RPBE//rev-vdW-DF2 gives C adatom layer on the (111) face of molybdenum (1.2 nm² cell) (remark: the surface itself rearranges) an E_f per adsorbate at 5.8 nm⁻² (average, referenced to CH4(g) and H2(g)) of 1.31 eV, an E_f per adsorbate at 7.5 nm⁻² (average, referenced to CH4(g) and H2(g)) of 1.28 eV and an E_f per adsorbate at 8.3 nm⁻² (average, referenced to CH4(g) and H2(g)) of 1.34 eV.